Task: estimate the BEEF-vdW, on RPBE's structures result for the (001) surface of TcIr2 in Cmcm.
Answer: O adsorption energy (BEEF-vdW) -0.45 eV, ΔE_CO* (BEEF-vdW) -1.76 eV and ΔE_O* − ΔE_CO* (BEEF-vdW) 1.32 eV

Task: estimate the BEEF-vdW, on RPBE's structures result for GaCoFe(0001) in P-3m1.
Answer: O adsorption energy (BEEF-vdW) -0.17 eV

Task: estimate the BEEF-vdW, on RPBE's structures result for the (11-21) surface of Fe2P-type Pt2Ge in P-62m.
Answer: O adsorption energy (BEEF-vdW) 1.32 eV, ΔE_CO* (BEEF-vdW) -1.48 eV and ΔE_O* − ΔE_CO* (BEEF-vdW) 2.80 eV

Q: What does BEEF-vdW, on RPBE's structures give for Ti4C3N(01-18) in R-3m?
A: The O adsorption energy (BEEF-vdW) is -0.09 eV.